First-principles data

SnAg₄Sb (P4/mmm, no. 123) ((110) in-plane biaxial strain of +1%) was studied in DFT (LDA), where its electronic density of states near the Fermi level (within about 0.2 eV) equals 0.323 states/eV per atom, its strain-induced change in total energy equals 1.959 meV atom⁻¹ and its mean in-plane normal stress in the tension-positive convention equals 1.525 GPa.

SnZrHfSe₅Te (Cm, no. 8) was studied in HSE06+D3(BJ), where its calculated E_gap equals 0.4 eV.

CuZn₂ (P4/nmm, no. 129) (-3.6% biaxial (001) strain at constant perpendicular cell length) was studied in DFT-PBEsol, where its electronic density of states near the Fermi level (within about 0.2 eV) equals 0.207 states/eV per atom.

ordered Ba₁.₅Ca₀.₅Mg (P4/mmm, no. 123) was studied in SCAN (remark: doubtful: it includes the strain energy of another functional's geometry), where its enthalpy of formation equals 0.0 eV atom⁻¹.

Within DFT-r2SCAN, Au₂AsPSe₈ (C2, no. 5) is found to have a Se-site bond distance averaged over the first neighbor shell of 2.325 angstrom.

Within DFT-PBEsol, WPtRh (P4/nmm) (on the lattice of WPtCu) is found to have an electronic density of states near the Fermi level (within about 0.2 eV) of 1.174 states/eV per atom.

AgSr₂LiO₄ (P4/mmm, no. 123) (ε_[001] = -1.5%, uniaxial) was studied in AM05, where its strain-induced change in total energy equals 1.595 meV atom⁻¹ and its uniaxial stress (tension positive) equals -2.479 GPa.

Within vdW-DF-C09, SrAuZn2Sn (I4mm) is found to have a calculated E_gap of 0.0 eV.

AlCuFe (P4/nmm, no. 129) was studied in SCAN (remark: doubtful: it includes the strain energy of another functional's geometry), where its enthalpy of formation equals -0.3 eV atom⁻¹.

Within DFT-PBEsol, BeCN₂ (I-4m2, no. 119) (ε_[001] = -2%, uniaxial) (remark: without LO-TO splitting) is found to have an ω_max(Γ) of 2175 1/cm.

Zn₂LaGe₂ (P-3m1, no. 164) was studied in DFT-PBEsol, where its ρλ along the c-axis equals 12.70 10⁻¹⁶ Ω m².

Within DFT-PBEsol, RhRu (P4/mmm, no. 123) is found to have a mean atomic volume of 13 Å^3/atom.